DD-RSH-CAM predicts that Ni on Al's site in zinc-blende AlP (F-43m) (remark: this charge state isn't settled) has a nearest-neighbour Ni–P distance, charge state +1 of 2.37 Å, a Ni displacement from the ideal lattice site, charge state +1 of 0.07 Å, a nearest-neighbour Ni–P distance, charge state 0 of 2.38 Å, a Ni displacement from the ideal lattice site, charge state 0 of 0.06 Å, a nearest-neighbour Ni–P distance, charge state -1 of 2.39 Å and a Ni displacement from the ideal lattice site, charge state -1 of 0.10 Å.